When an In atom (neighbours O at 2.08, 2.10, 2.13, 2.15 and 2.16 Å; nearest metal Zn at 2.94 Å; 4.05 Å from the defect) at interstitial H (charge 0; as H on metal; nearest metals Zn at 1.6 Å, In at 2.0 Å, Zn at 2.5 Å, Zn at 2.7 Å and Ga at 3.0 Å) in glassy InGaZnO4 is calculated with HSE06 on r²SCAN geometries (remark: a learned potential made the glass; the structure isn't a minimum in HSE06; this method's Ga and In couplings were 30 to 70% too small in two measured radicals; the isotropic part lacks core polarization; this form is never the stable one in HSE06), the isotropic hyperfine interaction with the indium-115 nucleus is -39.8 MHz, the weakest principal hyperfine coupling to the indium-115 nucleus is -38.4 MHz, the ¹¹⁵In A-tensor principal value (middle by absolute value) is -40.1 MHz and the principal ¹¹⁵In hyperfine coupling constant of greatest magnitude is -41.0 MHz.